First-principles data

- monoclinic CdHg2Te3 (Pm), Zn on the Cd site (site 1 of 2), 1 in 4: DFT (r2SCAN) substitution energy E_sub 0.09 eV
- rhombohedral MgLaPd4In2 (R-3m), Li on the Mg site, 1 in 4: DFT-PBEsol density of states N(E) averaged over approximately E_F ± 0.4 eV 0.497 states/eV per atom
- YCu4Ga8 (C2/m): BEEF-vdW density of states N(E) averaged over approximately E_F ± 0.4 eV 0.292 states/eV per atom
- tetragonal WPt5Zn4 (P4/mmm): DFT-PBEsol elastic stiffness c33 277.2 GPa, elastic stiffness c44 94.45 GPa, ν_VRH 0.319, longitudinal wave velocity of the polycrystalline aggregate 4.498 km/s, polycrystalline transverse sound velocity 2.318 km/s, elastic Debye temperature θ_D 319.0 K
- tetragonal Ti2FeRh5B2 (P4/mbm), neutral Rh monovacancy (4-fold site), 40-atom cell: r2SCAN+rVV10 density of states N(E) averaged over approximately E_F ± 0.4 eV 0.596 states/eV per atom, largest local magnetic moment (spin contribution) 3.424 μ_B
- rhombohedral MgCdTe2 (R3m), (11-20) slab, 9.2 Å film: DFT-PBEsol surface energy γ 0.31 J m⁻²
- trigonal LaScNi2Si2 (P-3m1), (11-20) slab, 6.2 Å film: r2SCAN+rVV10 surface energy γ 1.90 J m⁻²
- LiMnPO5 (P-1): DD-RSH-CAM computed widest band gap in the vicinity of the Fermi level 3.633 eV, computed gap between the highest occupied and lowest unoccupied levels 3.633 eV, largest local magnetic moment (spin contribution) 2.791 μ_B
- Mg3V2O8 (Cmce), Cu substituting for V, 1 in 4: PBEsol+DMFT largest local d moment surviving at long times in the paramagnet 0.013 μ_B, largest instantaneous d-electron local moment 0.595 μ_B
- cubic LiRhGa2 (Fm-3m), neutral Rh monovacancy, 64-atom cell, from the pure elements: DFT-PBEsol defect formation energy 1.77 eV
- orthorhombic Hf3Ti2NbCoSb2 (Amm2): DFT (LDA) atomic volume 18.1 Å^3/atom
- hexagonal Ba3Ga5 (P6_3/mmc), neutral Ba monovacancy (18-fold site), 32-atom cell, Ga-rich: DFT (r2SCAN) defect formation energy -0.14 eV
- tetragonal Ca2Ni4PAs3 (P-4m2): SG4 density of states N(E) averaged over approximately E_F ± 0.4 eV 0.580 states/eV per atom
- cubic K3ReH6 (Fm-3m), Rb on the K site (6-fold site), 1 in 12: r2SCAN0 (remark: doubtful) computed widest band gap in the vicinity of the Fermi level 2.391 eV, computed gap between the highest occupied and lowest unoccupied levels 2.391 eV
- orthorhombic Sc6Zn5Si (Cmmm), neutral Sc monovacancy (8-fold site), 36-atom cell: r2SCAN+rVV10 density of states N(E) averaged over approximately E_F ± 0.4 eV 0.674 states/eV per atom
- ScIrBi (F-43m), (110) surface, 6.8 Å film: vdW-DF3-opt1 (remark: doubtful: it includes the strain energy of another functional's geometry) surface energy γ 1.28 J m⁻²
- trigonal In2Al2NP3 (P3m1), (11-20) slab, 7.7 Å film: HSE12s computed minimum direct band gap 1.910 eV
- rhombohedral ZnMn3O7 (R-3), Cd on the Zn site, 1 in 4: vdW-DF-cx (remark: not the ground state) net spin magnetisation per cell 36 μ_B, largest local magnetic moment (spin contribution) 2.705 μ_B
- Ni2CuGe4 (R-3m): DFT (r2SCAN) formation energy from the elements -0.10 eV per atom
- rhombohedral InGaO2 (R-3m), (11-20) slab, 6.0 Å film: hybrid DFT (HSE06) ionization energy 4.46 eV
- Pt4AuCu (P4/mmm): AM05 density of states N(E) averaged over approximately E_F ± 0.2 eV 1.263 states/eV per atom
- hexagonal Zr5Pb3P (P6_3/mcm), Se on the P site, 1 in 4: DFT (LDA) density of states N(E) averaged over approximately E_F ± 0.4 eV 0.552 states/eV per atom
- monoclinic SrMg3Cu (P2_1/m), (001) slab, 13.7 Å film: DFT (r2SCAN) ⟨d_NN⟩ 2.802 Å, extent of the slab's atomic coordinates along the surface normal 11.96 Å, minimum interatomic distance 2.651 Å
- L12 Au3Cu, Ga on the Cu site, 25% Ga: DFT (r2SCAN) density of states N(E) averaged over approximately E_F ± 0.4 eV 0.303 states/eV per atom
- elpasolite Rb2NaCuF6: TASK computed widest band gap in the vicinity of the Fermi level 8.080 eV, computed gap between the highest occupied and lowest unoccupied levels 1.920 eV
- trigonal TiNb2Ru3 (P-3m1), (10-10) slab, 7.6 Å film: SevenNet-0 (machine-learned potential) surface energy γ 1.74 J m⁻²
- Ti3C2Si (P63/mmc), Be substituting for Si, 1 in 8: DFT (r2SCAN) substitution energy E_sub 1.31 eV
- cubic AgSnSb (F-43m), (110) slab, 9.5 Å film: DFT (r2SCAN) surface energy γ 0.45 J m⁻²
- BN (Fmm2): HSE06+BSE BSE refractive index at 589 nm 2.139; vs experiment: BN (phase not stated): refractive index 2.1
- ZrTiSi (P4/nmm), (100) surface, 3.8 Å film: DFT (r2SCAN) work function φ 3.59 eV
- trigonal NaRhS2 (P-3m1), (11-20) slab, 10.8 Å film: DFT (r2SCAN) surface energy γ 1.11 J m⁻²
- tetragonal La3ScZn4 (P4/mmm): r2SCAN+D3(BJ)-ATM density of states N(E) averaged over approximately E_F ± 0.4 eV 0.933 states/eV per atom